crystal  space group  method  formation energy from the elements [eV per atom]
FeBC  P-6m2, No. 187  MACE-MPA-0 (machine-learned potential)  0.2